DFT results

According to HSE06 on r2SCAN+rVV10 geometries, the 180° DW on (010) in o-HfO2 (Pca21) (with the tetragonal pattern reversed and the polar layers shifted by half a cell, at -3% biaxial strain across the polar axis) (remark: not checked against measurements; the cell's two walls differ) has a wall energy of 312.5 mJ/m² and a barrier for the whole wall to move one step (with oxygen staying in its cation tetrahedron) of 304.3 mJ/m².